{"compound": "tetragonal intermetallic Pt₄Cu₂InGa", "space_group": "I4/mmm", "method": "r2SCAN meta-GGA", "cell volume per atom [A^3/atom]": 14.8}
{"compound": "triclinic CrOBrCl₃", "space_group": "P1", "method": "r²SCAN+rVV10", "E_f [eV atom⁻¹]": -0.89}
{"compound": "tetragonal intermetallic DyCuPb", "space_group": "P4₂22", "method": "DFT (PBEsol)", "net magnetization [μB/atom]": 1.57}
{"compound": "orthorhombic potassium barium iridium oxide K₂BaIrO₅", "space_group": "Immm", "system": "P = 6 GPa", "method": "DFT (PBEsol)", "calculated energy band gap [eV]": 0.00}